crystal	symmetry	method	mean atomic volume [A^3/atom]
NaLiGe4O6	P-3m1	PBE	13.4